Simulation summary

Task: estimate the rev-vdW-DF2//r²SCAN+rVV10 result for the etch step (*O)SiF3 + HF(g) + iPrOH(g) → *OH + CH3(CH(CH3)(OH))(g) + SiF4(g) (HF breaking the last Si-O back bond, with iPrOH as the proton's relay; once the site has reacted with 1 HF) on α-quartz SiO2(0001) with 9.7 geminal silanols per nm² (1.44 nm² cell) (remark: not checked against measurements).
Answer: co-adsorption energy of both molecules before reaction (negative if bound) -1.41 eV, reaction energy (from the separated reactants to the separated products) -0.38 eV, reaction energy (from the separated reactants to the adsorbed products, before desorption) -0.76 eV and desorption energy of both gaseous products 0.38 eV

Task: estimate the HSE06-D3(BJ)//r²SCAN+rVV10 result for the etch step (*N)2(*NH)SiF + HF(g) + NH3(g) → (*N)(*NH)SiF2 + *NH + NH3(g) (HF breaking the Si-N back bond (to *N), with NH3 as the proton's relay) on β-Si3N4(0001) with 6.0 NH2 and 6.0 NH per nm² (1.50 nm² cell) (remark: not checked against measurements; a proton is already shared or passed in the adsorbed state).
Answer: co-adsorption energy of both molecules before reaction (negative if bound) -1.12 eV